First-principles data

Q: What does r²SCAN give for the (101) surface of BaMg2Si2 [I4/mmm] (ending in half a plane of Ba over Mg)?
A: The outer atoms move out from slab middle (Ba) is -0.19 Å.

Task: estimate the r²SCAN result for a rhombohedral Fe3Ge2(01-12) slab [R-3m, No. 166] (top layer Fe, then Ge).
Answer: outer atoms move out from slab middle (Fe) -0.03 Å

Task: estimate the r2SCAN+U result for the (110) surface of Ga2VMoO6 [C2/c] (ending in O over V).
Answer: outer atoms move out from slab middle (O) -0.01 Å

Task: estimate the r²SCAN result for a cubic Ba2RuH6(111) slab [Fm-3m, No. 225] (top layer Ba, then 3 H).
Answer: outer atoms move out from slab middle (Ba) -0.06 Å

Q: What does r²SCAN give for the (0001) surface of SrPdTeO6 [P312] (ending in half a plane of Sr over 3 O)?
A: The outer atoms move out from slab middle (Sr) is -0.46 Å.

Task: estimate the r²SCAN result for the (110) surface of BaNi2Ge2 [I4/mmm] (ending in half a plane of BaGe2 over 2 Ni).
Answer: outer atoms move out from slab middle (Ba) 0.14 Å and outer atoms move out from slab middle (Ge) -0.35 Å

Q: What does r²SCAN give for an orthorhombic MgZn3Ga2(100) slab [Immm, No. 71] (top layer MgZn3Ga2, then MgZn3Ga2)?
A: The outer atoms move out from slab middle (Mg) is 0.00 Å and the outer atoms move out from slab middle (Zn) is -0.03 Å.

Task: estimate the r²SCAN result for the (010) surface of Gd3GaO6 [Cmc21] (ending in 2 O over O).
Answer: outer atoms move out from slab middle (O) -0.45 Å